Simulation summary

r2SCAN, for the best-conducting or the mean polarisation run on Li5MgSn2 (space group I-42d) finished: energy of the lowest plasmon for the best-conducting or the mean polarisation = 1.47 eV
DFT-r2SCAN run on sodium magnesium trifluoride (space group Pm-3m, cubic) finished: density = 2.95 g/cm³, energy above competing phases = 50 meV/atom, cohesive energy = 4.55 eV/atom [measured: NaMgF3 (neighborite, Pnma): density = 3.058 g/cm³ (X-ray density)]